Simulation summary

H2 adsorbed on the Si-terminated TaSi2(10-12) surface precovered with 11.8 Si atoms/nm², 1.53 nm² cell by rev-vdW-DF2 → H-H bond length within the adsorbate 0.75 Å